According to rev-vdW-DF2, adsorbed CHOH on Rh(211) (remark: some starts fell apart, so it may be short-lived) has a shortest C–Rh bond length between adsorbate and surface of 2.04 Å, a C-H bond length of the adsorbed species of 1.11 Å, a C-O bond length of the adsorbed species of 1.35 Å and an O-H bond length of the adsorbed species of 0.99 Å. According to rev-vdW-DF2, a parallel InSe homobilayer undergoing a sliding-induced stacking transition from AbbA BccB to AbbA CaaC (biaxial strain ε = -2%, site order: bottom to top, uppercase = anion) (remark: not checked against measurements) has an in-plane lattice constant held at that of the equally strained single layer of 3.954 Å, a change in the electrostatic potential step (top vacuum minus bottom vacuum) of 30.7 mV, a switchable 2D polarization (half the absolute change in out-of-plane dipole moment per unit area) of 0.136 pC/m, a 2D elastic tensor component C11 of one layer of 58.7 N/m and a 2D elastic tensor component C12 of one layer of 18.0 N/m.